DFT results

Formula, Symmetry, Theory, Remark, E_f [eV atom⁻¹]
InAlPCl, R3m, PBE+D3(BJ), -, -0.55
ScBN2, Pmm2, LAK, doubtful: it includes the strain energy of another functional's geometry, -0.77